When InGaZnO<sub>4</sub>:Si (R3m, 25% substitution on the Ga site, [Si] = 3.1×10²¹ cm⁻³) (Ga/Zn layer-ordered crystal, periodic neutral dopants, pristine r2SCAN cell, no SOC) is calculated with r2SCAN meta-GGA (remark: not checked against measurements), the Fermi level above the conduction band edge (undoped host with as many electrons in rigid bands) is 1.979 eV and the density of states at the Fermi level (undoped host with as many electrons in rigid bands) is 3.4e+21 per eV per cm³.
When β-Ga<sub>2</sub>O<sub>3</sub>:I (C2/m) with [I] = 1.6×10²¹ cm⁻³ (2.78% of the O sites) (periodic array of neutral dopants, site beside 3 Ga (1 of them tetrahedral), at the undoped r2SCAN lattice, no spin-orbit coupling) is calculated with LAK on r²SCAN geometries (remark: not checked against measurements; forms that distort the whole host were lower), the Fermi level above the conduction band edge (undoped host with as many electrons in jellium) is 1.343 eV.
When bulk InAs (F-43m) in which 1.56% of the arsenic sites are occupied by tellurium (impurity density 2.8×10²⁰ cm⁻³) (periodic impurity array (q = 0), undoped r2SCAN+rVV10 latt. params., w/o SOC) is calculated with r2SCAN meta-GGA (remark: not checked against measurements; the sampled k-points may miss some valleys), the Fermi level above the conduction band edge is 1.190 eV.
We ran LAK on r²SCAN geometries on bismuth-doped silicon (Fd-3m) with a substitutional dopant concentration of 9.2×10²⁰ cm⁻³ (1.85 at.%) (neutral dopants in a periodic supercell, undoped r2SCAN lattice parameters, without SOC) (remark: not checked against measurements) and found that its Fermi level above the conduction band edge is 0.254 eV.
When Te-doped 3C-SiC (F-43m, 7.6×10²⁰ cm⁻³, 1.56% of Si sites substituted) (neutral dopants in a periodic supercell, undoped r2SCAN lattice parameters, without SOC) is calculated with TASK on r²SCAN geometries (remark: not checked against measurements), the Fermi level above the conduction band edge (undoped host with as many electrons in jellium) is 0.691 eV.
We ran r2SCAN meta-GGA on Te-doped Si<sub>3</sub>Ge (P-4m2, 6.25% of Ge sites substituted, 7.5×10²⁰ cm⁻³) (ordered alloy, periodically repeated neutral dopants, lattice constants fixed at the undoped r2SCAN values, no SOC) (remark: not checked against measurements; the sampled k-points may miss some valleys) and found that its Fermi level above the conduction band edge (undoped host with as many electrons in jellium) is 0.534 eV.
We ran r2SCAN meta-GGA on P42/mnm SnO<sub>2</sub> with [Nb_Sn] = 1.1×10²¹ cm⁻³ (4.17% of Sn sites) (neutral dopants in a periodic supercell, undoped r2SCAN lattice parameters, without SOC) (remark: not checked against measurements; dopant states pin the Fermi level, so the carrier count is an estimate) and found that its Fermi level above the conduction band edge (undoped host with as many electrons in rigid bands) is 0.664 eV and its density of states at the Fermi level (undoped host with as many electrons in rigid bands) is 8.9e+20 per eV per cm³.
We ran TASK on r²SCAN geometries on SiGe (F-43m) with P on 1.56% of the Ge sites (3.7×10²⁰ cm⁻³) (ordered alloy, periodic array of neutral dopants, at the undoped r2SCAN lattice, no spin-orbit coupling) (remark: not checked against measurements) and found that its Fermi level above the conduction band edge (undoped host with as many electrons in rigid bands) is 0.148 eV and its density of states at the Fermi level (undoped host with as many electrons in rigid bands) is 3.6e+21 per eV per cm³.